Computed values

| Crystal | Symmetry | System | Method | Remark | Result |
|---|---|---|---|---|---|
| molybdenite (MoS2) | No. 194 | substitutional fluorine impurity at the sulfur site (F_S), 2H polytype, at the measured lattice, charge -1, atom: S with 3 Mo at 2.39 to 2.43 Å, 3.5 Å from the defect | PBEsol ΔSCF on r2SCAN geometries | such values missed their lab check, which had only other elements | core-level S 2p binding-energy shift (relative to the perfect crystal) -0.51 eV |
| low quartz (O2Si) | - | sulfur–sulfur defect pair (S_O–S_O), charge 0, atom: S with 2 Si at 2.07 to 2.09 Å, part of the defect | HSE06 ΔSCF on r2SCAN geometries | such values missed their lab check, which had only other elements | core-level S 2p binding-energy shift (relative to S on O's site at charge 0) -0.10 eV |
| beta-Ga2O3 | No. 12 | oxygen–sulfur defect pair (O_i–S_O), charge 0, on the O site with 3 Ga at 1.84 to 1.94 Å, atom: S with 1 O at 1.55 Å and 3 Ga at 2.25 to 2.30 Å, part of the defect | HSE06 ΔSCF on r2SCAN geometries | such values missed their lab check, which had only other elements | core-level S 2p binding-energy shift (relative to S on O's site at charge 0) 2.57 eV |
| diamond cubic Si | Fd-3m | S on Si's site next to interstitial F, charge +1, atom: S with 3 Si at 2.29 to 2.30 Å and 1 F at 2.46 Å, part of the defect | PBEsol ΔSCF on r2SCAN geometries | such values missed their lab check, which had only other elements; one k-point can split like atoms by about 0.3 eV; less sure, as charge may have moved towards the hole | core-level S 2p binding-energy shift (relative to S on Si's site at charge 0) 0.14 eV |
| OZn | - | vacancy–sulfur defect pair (V_Zn–S_O), charge 0, atom: S with 1 O at 1.76 Å and 2 Zn at 2.36 Å, part of the defect | PBEsol ΔSCF on r2SCAN geometries | such values missed their lab check, which had only other elements | core-level S 2p binding-energy shift (relative to S on O's site at charge 0) 1.39 eV |
| monoclinic HfO2 | P21/c | S on O's site next to interstitial F, charge -1, on the O site with 3 Hf at 2.04 to 2.14 Å, atom: S with 4 Hf at 2.41 to 2.73 Å, 1 F at 2.61 Å and 9 O at 2.61 to 3.06 Å, part of the defect | PBEsol ΔSCF on r2SCAN geometries | such values missed their lab check, which had only other elements | core-level S 2p binding-energy shift (relative to S on O's site at charge 0) -0.29 eV |
| 2H-S2W | No. 194 | interstitial hydrogen (H_i), 2H polytype, at the measured lattice, charge +1, atom: S with 3 W at 2.40 to 2.44 Å, 2.4 Å from the defect | HSE06 ΔSCF on r2SCAN geometries | such values missed their lab check, which had only other elements | core-level S 2p binding-energy shift (relative to the perfect crystal) 0.54 eV |